{"compound": "TaW7", "space_group": "P4/mmm", "system": "dilute Al solute", "method": "DFT-r2SCAN", "remark": "it replaces Ta", "solution enthalpy at the solid solubility limit [eV]": 0.57, "ΔV on adding the solute [Å³ per solute atom]": -3.0}
{"compound": "titanite-type CaAlTaO5", "system": "substitutional nitrogen on the oxygen site, at (0, 0.07, 0.25), Wyckoff 4e, for the growth condition that minimizes the defect's E_f", "method": "r2SCAN with HSE06 band edges", "remark": "further charges may be stable", "defect formation energy E^f for a mid-gap Fermi level [eV]": 1.85}
{"compound": "Li2MgBr4", "space_group": "#65", "system": "substitutional zinc on the lithium site, defect formation energy minimized over growth conditions", "method": "r2SCAN with HSE06 band edges", "formation energy at the VBM for charge state +1 [eV]": -2.23, "formation energy at the VBM for charge state 0 [eV]": 1.75, "formation energy at the VBM for charge state -1 [eV]": 6.09}
{"compound": "Be2Sn2As3P", "space_group": "#5", "system": "(11-1) facet, top layer P, then BeSn, from the bulk band edges", "method": "DFT-r2SCAN", "electron affinity [eV]": 4.2}
{"compound": "La3Mo4O16F", "space_group": "#2", "system": "substitutional dysprosium on the lanthanum site, Wyckoff position 2i (0.22, 0.72, 0.38), at the chemical potential limit that most favours the defect", "method": "r2SCAN with HSE06 band edges", "defect formation energy E^f for a mid-gap Fermi level [eV]": 0.35}
{"compound": "Heusler Ni2VGa", "system": "neutral nickel-site vacancy, nickel chemical potential at its upper limit", "method": "DFT-r2SCAN", "energy of formation [eV]": 0.7}
{"compound": "β-Ga2O3", "space_group": "C2/m", "system": "C on O's site next to F on O's site", "method": "DFT-r2SCAN", "remark": "C_O–F_O(+5) may not be converged", "metastable (+5/+4) charge transition level above the VBM [eV]": 0.97}
{"compound": "NaLaGa4S8", "space_group": "#70", "system": "substitutional magnesium on the sodium site, defect formation energy minimized over growth conditions", "method": "r2SCAN with HSE06 band edges", "defect formation energy E^f for a mid-gap Fermi level [eV]": 0.60}